crystal	space group	system	functional	result
V6SnGe	P-6m2	-	DFT-PBEsol	lattice parameter a 5.448 Å; cell length c 4.399 Å; mass density 7.300 g/cc; avg. NN distance r<sub>NN</sub> 2.591 Å
NiGa<sub>2</sub>S<sub>4</sub>	C2/m, monoclinic	+0.5% [010] uniaxial strain	TPSS	magnetization M 0.00 μB/atom